At the optB88-vdW//rev-vdW-DF2 level, NO adsorbed on Ir(100) (remark: the same calculation in rev-vdW-DF2 missed its lab check) shows an adsorption energy E_ads (negative = bound) of -2.54 eV and a formation energy taking NH3(g), H2O(g) and H2(g) as reference states of 1.55 eV. At the rev-vdW-DF2 level, Al(CH3)2Cl on Al/Rh-terminated RhAl(110) in the presence of preadsorbed PF3 (3.0 × 10¹⁴ cm⁻²) (periodic surface cell of 1.01 square nanometres) (remark: this method missed its lab check on clean surfaces) shows an adsorption energy E_ads (negative = bound) of -1.40 eV and a change in adsorption energy relative to the clean surface (positive = weaker binding) of 0.22 eV. According to r²SCAN+rVV10, Hf(NMe2)4 adsorbed on GaN(10-10), with one NH2 on each top Ga and one H on each top N (adsorbed without dissociation, 1.01/nm²) (remark: not checked against measurements) has an adsorption energy (negative if bound) of -1.21 eV. According to HSE06-D3//r²SCAN+rVV10, aniline adsorbed on Ge(100)-(2×1), with one SH and one H on each dimer, and every SH on the same side of the row (adsorbed without dissociation, 0.78/nm²) (remark: not checked against measurements) has an adsorption energy (negative if bound) of -0.73 eV. According to r²SCAN+rVV10//rev-vdW-DF2, SiH4 on NiSi(111) with mixed Ni/Si termination and a Me-amd precoverage of 1.9 per nm² (1.54 nm² cell, Me-amd: N,N'-dimethylacetamidinate) (remark: the same calculation in rev-vdW-DF2 missed its lab check on clean surfaces; an adsorbed state may be short-lived; the search may have missed a lower arrangement of the layer) has an adsorption energy E_ads (negative = bound) of -0.22 eV. According to rev-vdW-DF2, Al(C2H5)3 adsorbed on Al/Ni-terminated NiAl(110) precovered with 3.0 (EtCp) per nm² (periodic surface cell of 1.64 square nanometres) (remark: this method missed its lab check on clean surfaces; it may split as it lands) has an adsorption energy E_ads (negative = bound) of -1.11 eV. At the RPBE//rev-vdW-DF2 level, TiCl4(ads) on TiSi2(111) (C54 phase, Si-terminated, precovered with CH3 at 8.8 × 10¹⁴ cm⁻²) (periodic surface cell of 1.36 square nanometres) (remark: the same calculation in rev-vdW-DF2 missed its lab check on clean surfaces; the surface itself rearranges; an adsorbed state may be short-lived; may include a further rebuilding of the surface) shows an adsorption energy E_ads (negative = bound) of 0.06 eV. At the RPBE//rev-vdW-DF2 level, CH3 adsorbed on Rh(211) precovered with 1.7 (EtCp) per nm² (1.78 nm² cell) (remark: the same calculation in rev-vdW-DF2 missed its lab check on clean surfaces) shows an adsorption energy E_ads (negative = bound) of -1.83 eV. According to rev-vdW-DF2//r²SCAN+rVV10, the OH/monoclinic ZrO2(001) adsorption system, bare surface (adsorbed without dissociation, 0.93/nm²) (remark: not checked against measurements; the surface is metastable, as it has a lower form; a bond of the surface opens) has an adsorption energy (negative if bound) of -2.49 eV. According to r²SCAN+rVV10//rev-vdW-DF2, atomic F adsorbed on IrSi(011) (indexed with b < a < c, Si termination) pre-dosed to 5.1 F per nm² (periodic surface cell of 1.57 square nanometres) (remark: the same calculation in rev-vdW-DF2 missed its lab check on clean surfaces; the surface itself rearranges; the layer rearranges into a higher form than its reference, and a lower one may exist; an adsorbed state may be short-lived) has an adsorption energy E_ads (negative = bound) of -3.77 eV and a change in adsorption energy relative to the clean surface (positive = weaker binding) of 1.72 eV. According to RPBE//rev-vdW-DF2, CH3Cl adsorbed on Mo/Si-terminated tetragonal MoSi2(110) (remark: the same calculation in rev-vdW-DF2 missed its lab check) has an adsorption energy E_ads (negative = bound) of -0.11 eV and a formation energy taking CH4(g), HCl(g) and H2(g) as reference states of 0.82 eV. At the r²SCAN+rVV10//rev-vdW-DF2 level, Al(N(CH3)2)3 adsorbed on Al-terminated θ-CuAl2(001) precovered with 2.2 Me-amd per nm² (1.83 nm² cell, Me-amd: N,N'-dimethylacetamidinate) (remark: the same calculation in rev-vdW-DF2 missed its lab check on clean surfaces; the layer rearranges into a higher form than its reference, and a lower one may exist; the layer has a lower arrangement that the search missed) shows an adsorption energy E_ads (negative = bound) of -2.15 eV and a change in adsorption energy relative to the clean surface (positive = weaker binding) of 0.77 eV. According to optB88-vdW//rev-vdW-DF2, adsorbed (CH3)2NNH2 on Ru(0001) bearing 1.3 preadsorbed 1,5-cyclooctadiene (cod) molecules per nm² (1.59 nm² cell, cod: 1,5-cyclooctadiene) (remark: the same calculation in rev-vdW-DF2 missed its lab check on clean surfaces) has an adsorption energy E_ads (negative = bound) of -1.46 eV. According to HSE06-D3//r²SCAN+rVV10, BCl3 adsorbed on AlN(10-10), with one OH on each top Al and one H on each top N (coverage 1.08 per nm², intact) (remark: not checked against measurements; the surface is metastable, as it has a lower form; a bond of the surface opens) has an adsorption energy (negative if bound) of -1.72 eV. At the ωB97M-V//r²SCAN+rVV10 level, Hf(NEtMe)4 adsorbed on bare In0.5Ga0.5As(110) (adsorbed without dissociation, 0.51/nm²) (remark: the same calculation in r2SCAN+rVV10 missed its lab check; the alloy is an ordered stand-in) shows an adsorption energy (negative if bound) of -2.08 eV. At the ωB97M-V//r²SCAN+rVV10 level, WF6 adsorbed on zinc-blende ZnS(110) bearing a 1:1 H2S:top-Zn layer in which one third of the H2S is dissociated into SH and H (adsorbed without dissociation, 0.82/nm²) (remark: not checked against measurements) shows an adsorption energy (negative if bound) of -0.37 eV. According to r²SCAN+rVV10//rev-vdW-DF2, HCl adsorbed on Si-terminated NiSi2(111) precovered with 7.8 H per nm² (periodic surface cell of 1.15 square nanometres) (remark: the same calculation in rev-vdW-DF2 missed its lab check on clean surfaces) has an adsorption energy E_ads (negative = bound) of -0.17 eV and a change in adsorption energy relative to the clean surface (positive = weaker binding) of 0.02 eV. At the rev-vdW-DF2 level, BH3 on Mo(321) with 16.2 preadsorbed B atoms per nm² (periodic surface cell of 1.11 square nanometres) (remark: this method missed its lab check on clean surfaces; the search may have missed a lower arrangement of the layer) shows an adsorption energy E_ads (negative = bound) of -2.74 eV and a change in adsorption energy relative to the clean surface (positive = weaker binding) of 0.14 eV. At the rev-vdW-DF2 level, WOF3(ads) on Si-terminated t-WSi2(112) (O precoverage = 12.1 nm⁻²) (periodic surface cell of 1.24 square nanometres) (remark: this method missed its lab check on clean surfaces; the surface itself rearranges; the layer rearranges into a higher form than its reference, and a lower one may exist; may include a further rebuilding of the surface) shows an adsorption energy E_ads (negative = bound) of -1.74 eV. At the optB88-vdW//rev-vdW-DF2 level, SiH3Cl adsorbed on Si-terminated Mo3Si(110) precovered with 3.0 CO per nm² (1.35 nm² cell) (remark: the same calculation in rev-vdW-DF2 missed its lab check on clean surfaces) shows an adsorption energy E_ads (negative = bound) of -1.39 eV and a change in adsorption energy relative to the clean surface (positive = weaker binding) of 0.04 eV. At the RPBE-D3//r²SCAN+rVV10 level, (3-dimethylaminopropyl)dimethylindium adsorbed on hydroxylated bixbyite In2O3(111), with 3.4 bridging OH per nm² (adsorbed without dissociation, 0.56/nm²) (remark: not checked against measurements; partly dissociated, with a bond stretched by over 18%; electrons probably enter the slab's conduction band, so it's sensitive to the cell and method; a bond of the surface opens) shows an adsorption energy (negative if bound) of -1.26 eV. At the r²SCAN+rVV10 level, CH4/Si(100)-(2×1)-Br (one Br bonded to each dimer atom) (adsorbed without dissociation, 0.85/nm²) (remark: not checked against measurements) shows an adsorption energy (negative if bound) of -0.13 eV. At the RPBE-D3//r²SCAN+rVV10 level, W(CO)6 adsorbed on aminated monoclinic HfO2(001), with 3.8 bridging NH2 and 3.8 bridging OH per nm² (coverage 0.95 per nm², intact) (remark: not checked against measurements; the surface is metastable, as it has a lower form; at best metastable, as a reacted form is lower in r2SCAN+rVV10) shows an adsorption energy (negative if bound) of -0.56 eV. At the r²SCAN+rVV10//rev-vdW-DF2 level, adsorbed H2 on CoAl(110) (mixed Al/Co termination, Al precoverage 14.3 nm⁻²) (periodic surface cell of 0.91 square nanometres) (remark: the same calculation in rev-vdW-DF2 missed its lab check on clean surfaces; an adsorbed state may be short-lived; the slab's lower magnetic state isn't used) shows an adsorption energy E_ads (negative = bound) of -0.05 eV.